1. individual Na atom on the (100) surface of Cu: r²SCAN+rVV10 distance to the nearest Cu atom (at the easiest hop's saddle) 2.72 Å, height above the clean surface's outermost atom (at the easiest hop's saddle) 2.40 Å, Bader charge (at the easiest hop's saddle) 0.83 e, magnitude of its Hirshfeld spin moment (at the easiest hop's saddle) 0.00 μB